DFT results

Calculations on iPrOH adsorbed on bare GaN(10-10) (coverage 1.01 per nm², reacted: split into C3H7O (on Ga) and H (on N), 1 O-H bond opened) with HSE06-D3//r2SCAN+rVV10 (remark: not checked against measurements; other products may be lower) yield an adsorption energy of the reacted state relative to the gas-phase molecule (negative if exothermic) of -2.60 eV. With RPBE, we obtain for HBr adsorbed on the clean TaC(100) surface (coverage 0.78 per nm², reacted: split into Br (on Ta) and H (on Ta), 1 Br-H bond opened) (remark: the same calculation in r2SCAN+rVV10 missed its lab check) an adsorption energy of the reacted state relative to the gas-phase molecule (negative if exothermic) of -1.25 eV. With r2SCAN+rVV10, we obtain for SiH3(NiPr2) adsorbed on bare Cu2O(111) (coverage 0.81 per nm², reacted: split into SiC6H16N (on Cu and O) and H (on Cu), 1 Si-H bond opened) (remark: not checked against measurements; other products may be lower) an adsorption energy of the reacted state relative to the gas-phase molecule (negative if exothermic) of -2.63 eV. With vdW-DF2, we obtain for the MoO<sub>2</sub>Cl<sub>2</sub> adsorption complex on clean Cu(110) (coverage 0.93 per nm², reacted: split into MoO2Cl (on Cu) and Cl (on Cu), 1 Mo-Cl bond opened) (remark: the same calculation in r2SCAN+rVV10 missed its lab check; other products may be lower) an adsorption energy of the reacted state relative to the gas-phase molecule (negative if exothermic) of -1.45 eV. Calculations on SrO-terminated tetragonal SrTiO<sub>3</sub>(001), hydroxylated with 3.3 two-Sr-bridging OH and 3.3 lattice OH per nm², with BCl<sub>3</sub> adsorbed (coverage 0.83 per nm², reacted: split into BCl2 (on O and Sr) and Cl (on Sr), 1 B-Cl bond opened) with RPBE-D3//r2SCAN+rVV10 (remark: not checked against measurements; the real surface's reconstruction is left out; the surface is metastable, as it has a lower form; other products may be lower) yield an adsorption energy of the reacted state relative to the gas-phase molecule (negative if exothermic) of -3.14 eV. With HSE06-D3//r2SCAN+rVV10, we obtain for adsorption of B<sub>2</sub>H<sub>6</sub> on bare hexagonal La<sub>2</sub>O<sub>3</sub>(0001) (coverage 0.83 per nm², reacted: 1 of its B on 1 O, 3 of its H on 1 La, 1 of its B on 1 La, rearranged, and in the adsorbate 1 B-H bond opened) (remark: not checked against measurements; other products may be lower) an adsorption energy of the reacted state relative to the gas-phase molecule (negative if exothermic) of -1.99 eV. Calculations on the AsH<sub>3</sub> adsorption complex on clean Ni(111) (coverage 1.20 per nm², reacted: split into As (on Ni) and 3 × H (on Ni), 3 As-H bonds opened) with r2SCAN+rVV10 (remark: this method missed its lab check; other products may be lower) yield an adsorption energy of the reacted state relative to the gas-phase molecule (negative if exothermic) of -3.69 eV. With RPBE-D3//r2SCAN+rVV10, we obtain for SiMe3Cl adsorbed on bare rutile GeO2(110) (coverage 0.93 per nm², reacted: split into SiC3H9 (on O) and Cl (on Ge), 1 Si-Cl bond opened) (remark: not checked against measurements; depends on the slab's thickness; other products may be lower) an adsorption energy of the reacted state relative to the gas-phase molecule (negative if exothermic) of -1.47 eV. With HSE06-D3//r2SCAN+rVV10, we obtain for SiMe3Cl adsorbed on bare anatase TiO2(001) (coverage 0.78 per nm², reacted: split into SiC3H9 (on O) and Cl (on Ti), 1 Si-Cl bond opened) (remark: not checked against measurements; the real surface's reconstruction is left out; the surface is metastable, as it has a lower form; other products may be lower) an adsorption energy of the reacted state relative to the gas-phase molecule (negative if exothermic) of -2.65 eV. Calculations on NF3 adsorbed on Si(100)-(2×1), with one F on each dimer atom (coverage 0.85 per nm², reacted: split into N (on Si) and 3 × F (on Si), 3 F-N bonds opened) with HSE06-D3//r2SCAN+rVV10 (remark: not checked against measurements; other products may be lower) yield an adsorption energy of the reacted state relative to the gas-phase molecule (negative if exothermic) of -12.08 eV. With rev-vdW-DF2, we obtain for (CH3)3SiN(CH3)2 adsorbed on clean IrO<sub>2</sub>(110) (coverage 0.83 per nm², reacted: split into SiC4H12N (on Ir and O) and CH3 (on Ir), 1 Si-C bond opened) (remark: the same calculation in r2SCAN+rVV10 missed its lab check; the thin slab distorts; other products may be lower) an adsorption energy of the reacted state relative to the gas-phase molecule (negative if exothermic) of -5.12 eV. Calculations on GaMe3 adsorbed on β-Si3N4(0001) with 6.0 Cl and 6.0 NH per nm² (coverage 0.67 per nm², reacted: split into GaC2H6Cl (with Cl from the surface, unbound) and CH3 (on Si), 1 Ga-C bond opened) with HSE06-D3//r2SCAN+rVV10 (remark: not checked against measurements; other products may be lower) yield an adsorption energy of the reacted state relative to the gas-phase molecule (negative if exothermic) of -1.06 eV. Calculations on pyridine adsorbed on chlorinated α-Al2O3(0001), with 5.1 terminal Cl and 5.1 bridging OH per nm² (coverage 0.73 per nm², reacted: C5H6N (with H from the surface, unbound)) with RPBE-D3//r2SCAN+rVV10 (remark: not checked against measurements; other products may be lower) yield an adsorption energy of the reacted state relative to the gas-phase molecule (negative if exothermic) of -1.63 eV.